{"formula": "TbAs (100) on NiB (010)", "xc": "r2SCAN+rVV10", "work of separation [J/m²]": 1.69, "shortest distance across [Å]": 2.57, "contact potential [eV]": -1.14}